| formula | case | functional | remark | result |
|---|---|---|---|---|
| elementary step N2O* ⟶ N2* + O* on a Ru(0001) surface precovered with 2,3-dimethylbutadiene at 1.3 nm⁻² | 1.59 nm² cell, dmbd: 2,3-dimethylbutadiene | r2SCAN+rVV10//rev-vdW-DF2 | not checked against measurements | reaction energy (each species adsorbed separately) -3.01 eV |
| dissociation of adsorbed CCHCHCHCCHCHC into adsorbed CCHCHCCCHCHC and H on Pt(111) | - | r2SCAN+rVV10//rev-vdW-DF2 | not checked against measurements | reaction energy (each species adsorbed separately) 0.04 eV |
| the reaction CH3NH* → CH3* + NH* on Si-terminated HfSi(210) (axes b < c < a) | - | rev-vdW-DF2 | not checked against measurements | reaction energy (each species adsorbed separately) -0.77 eV |
| reaction Ti(CH3)2(Cp)* → Ti(CH3)2* + (Cp)* on N/Ti-terminated TiN(100) | - | r2SCAN+rVV10//rev-vdW-DF2 | this method puts whole depositions too far uphill | reaction energy (each species adsorbed separately) 1.16 eV |
| bare ZrO2(-111) slab of the monoclinic polymorph | reaction SiCl3* → SiCl2* + Cl* (further dissociation; following Si2Cl6 → SiCl3* + SiCl3*; the grafted Si is bonded to one O of the surface; SiCl3 = trichlorosilyl), 1.33 nm² cell | RPBE//r2SCAN+rVV10 | not checked against measurements | reaction energy 0.30 eV; reaction energy (to the product, at the best site found) 0.08 eV |
| (101) face of α-cristobalite (SiO2) bearing 4.9 single silanols (≡Si–OH) per square nanometre | reaction O-AlMeCl* + N2H4 → O-AlCl(NHNH2)* + CH4 (co-reactant's ligand exchange; following O-H* + AlMe2Cl → O-AlMeCl* + CH4; the grafted Al is bonded to one O and one OH of the surface), 1.63 nm² cell | HSE06-D3(BJ)//r2SCAN+rVV10 | not checked against measurements | reaction energy (from the separated reactants to the separated products) -0.75 eV; reaction energy (from the separated reactants to the separated products, at the best site found) -1.17 eV; reaction energy (from the separated reactants to the adsorbed products, before desorption) -0.94 eV; desorption energy of the gaseous product 0.19 eV |
| stepped Si(001)-(2×1) (rebonded SB steps, otherwise clean) | reaction Cl* + H* → HCl(g) (recombinative desorption) at the two atoms of the upper terrace's last dimer (Si-Cl and Ge-H), 4.73 nm² cell | HSE06-D3(BJ)//r2SCAN+rVV10 | not checked against measurements; a bare dimer is flat rather than buckled in some state; a structure isn't fully relaxed; other bonds change too; the steps were kept buckled, though a level form with spins is lower in some methods | reaction energy (to the separated products) 2.38 eV |
| amorphous Ta3N5 | reaction Ta-N + HCl → Ta-Cl + H-N of one molecule with one Ta-N bond, at one 2.06 Å bond picked as typical, with the attacked Ta bonded to 5 N, and the leaving N to 4 Ta at angles of 100°, 112° and 134° to the bond | rev-vdW-DF2 on r2SCAN+rVV10 geometries | the same calculation in r2SCAN+rVV10 missed its lab check on reaction energies; a learned potential made the glass; other bonds change too; the search is unsure in glasses with a metal; the molecule splits at another bond first; the attacked bond doesn't fully break | reaction energy (from the free gas and the empty glass, negative if favourable) 1.95 eV |